Simulation summary

crystal	symmetry	case	functional	remark	E_f [eV]
Mg2Tl	P31m	neutral H interstitial, 54-atom cell, Mg-rich	HSE06 hybrid DFT	doubtful: it includes the strain energy of another functional's geometry	0.29
Nb2Ti3C5	C2/m	neutral interstitial hydrogen atom (H_i), 30-atom simulation cell, with respect to the elemental phases	DFT-LDA	doubtful: it includes the strain energy of another functional's geometry	0.71
ScV2Ga4	I4/mmm	neutral Ga-on-Sc antisite, 28-atom cell, from the pure elements	DFT (PBEsol)	-	2.88
Fe3Co2	I4/mmm	neutral iron on the cobalt site (Fe_Co), in the iron-rich limit, using a cell of 25 atoms	DFT (PBEsol)	-	-0.06
Ga3N2P	I-4m2	neutral missing gallium atom (v_Ga) (next to 2 N and 2 P), 30-atom simulation cell, with respect to the elemental phases	HSE06 hybrid DFT	doubtful: it includes the strain energy of another functional's geometry	2.66
WAs2	C2/m	neutral arsenic on the tungsten site (As_W), in the arsenic-rich limit, using a cell of 36 atoms	SevenNet-l3i5 (machine-learned potential)	-	1.47
PdNi3Ga3Al	R3	neutral Pd-on-Al antisite, 32-atom cell, from the pure elements	WC	doubtful: it includes the strain energy of another functional's geometry	1.67
Ba2Pt4Ga3Sb	C222	neutral Ga-on-Ba antisite, 30-atom cell, from the pure elements	HSE06 hybrid DFT	doubtful: it includes the strain energy of another functional's geometry	3.18
ordered ZrTa0.5Nb0.5N2	P3m1	neutral interstitial boron atom (B_i), 32-atom simulation cell, with respect to the elemental phases	r²SCAN-L	doubtful: it includes the strain energy of another functional's geometry	4.11
Mg3Ir2RhSn3	P-62m	neutral Rh interstitial, 27-atom cell, from the pure elements	DFT (PBEsol)	-	1.78
TiIrCuAl6	P4mm	neutral missing aluminum atom (v_Al) (next to 6 Al, 2 Cu and 2 Ir), 36-atom simulation cell, with respect to the elemental phases	PET-OMAD-S (machine-learned potential)	-	1.28
TiCo2Pt	P4/mmm	neutral cobalt on the platinum site (Co_Pt), 32-atom simulation cell, with respect to the elemental phases	DFT-LDA	doubtful: it includes the strain energy of another functional's geometry	1.43
Si11C	Pmm2	neutral missing silicon atom (v_Si) (site 7 of 7), in the silicon-rich limit, using a cell of 48 atoms	DFT (PBEsol)	-	1.79
Ta3W13	Amm2	neutral C interstitial, 32-atom cell, Ta-rich	r²SCAN+SOC	doubtful: it includes the strain energy of another functional's geometry	1.17
TiCu6Al6	C2/m	neutral interstitial carbon atom (C_i), 26-atom simulation cell, with respect to the elemental phases	vdW-DF-cx	doubtful: it includes the strain energy of another functional's geometry	1.96
InAl2As3	P3m1	neutral As vacancy (site 3 of 6), 36-atom cell, from the pure elements	PET-OMat-S (machine-learned potential)	-	3.76
CaYAgCu	F-43m	neutral calcium on the yttrium site (Ca_Y), 32-atom simulation cell, with respect to the elemental phases	mBEEF	doubtful: it includes the strain energy of another functional's geometry	0.18
Ni2CuSb	Fm-3m	neutral copper on the nickel site (Cu_Ni), 32-atom simulation cell, with respect to the elemental phases	MACE-MPA-0 (machine-learned potential)	-	0.51
MgHg4Zn3S8	P3m1	neutral Zn-on-Hg antisite (site 2 of 4), 48-atom cell, from the pure elements	r²SCAN+rVV10	-	-1.65
Pt3B	P222_1	neutral interstitial hydrogen atom (H_i), in the platinum-rich limit, using a cell of 32 atoms	HSE06 hybrid DFT	doubtful: it includes the strain energy of another functional's geometry	0.12
Sc2HfSiO7	Cm	neutral Hf vacancy, 44-atom cell, from the pure elements	r2SCAN meta-GGA	-	17.13
Si8CGe7	Cm	neutral interstitial hydrogen atom (H_i), 32-atom simulation cell, with respect to the elemental phases	MACE-MPA-0 (machine-learned potential)	-	0.80
La2Cu3Al	P6_3/mmc	neutral lanthanum on the aluminum site (La_Al), 36-atom simulation cell, with respect to the elemental phases	r2SCAN meta-GGA	-	2.77
CsTe2O6	Fd-3m	neutral Cs interstitial, 36-atom cell, from the pure elements	DFT (PBEsol)	-	0.45
YMn4Al8	I4/mmm	neutral yttrium on the aluminum site (Y_Al) (12-fold site), 26-atom simulation cell, with respect to the elemental phases	DFT (PBEsol)	-	2.66
HfZr4MoN6	Pm	neutral molybdenum on the zirconium site (Mo_Zr) (site 2 of 4), 24-atom simulation cell, with respect to the elemental phases	r2SCAN meta-GGA	-	3.53
Ta3V4Sn	P4/mmm	neutral missing tin atom (Va_Sn), 32-atom simulation cell, with respect to the elemental phases	DFT (PBEsol)	-	4.24
NbW2S5Te	-	neutral missing sulfur atom (v_S) (site 4 of 5) in a sheet, 27-atom simulation cell, with respect to the elemental phases	HSE06 hybrid DFT	doubtful: it includes the strain energy of another functional's geometry	2.93
PNO	I2_12_12_1	neutral missing phosphorus atom (v_P), 48-atom simulation cell, with respect to the elemental phases	GAM	doubtful: it includes the strain energy of another functional's geometry	8.20
ordered Cd0.875Zn0.125Se	Cm	neutral missing selenium atom (v_Se) (site 8 of 8), 32-atom simulation cell, with respect to the elemental phases	rev-vdW-DF2	doubtful: it includes the strain energy of another functional's geometry	2.25
ordered Cd0.8Hg0.2S0.6Te0.4	Cm	neutral mercury on the cadmium site (Hg_Cd) (next to 3 S and 1 Te), 30-atom simulation cell, with respect to the elemental phases	SevenNet-l3i5 (machine-learned potential)	-	0.90
ordered Zr0.25Ti1.75C	Pm	neutral missing carbon atom (v_C) (site 3 of 3), 36-atom simulation cell, with respect to the elemental phases	r2SCAN meta-GGA	-	3.24